We ran r²SCAN+rVV10 on Pm-3m MgAg(111) on Fm-3m ZrO2(111) (remark: this method failed a lab check: work of separation) and found that its interfacial work of separation is 0.78 J/m2.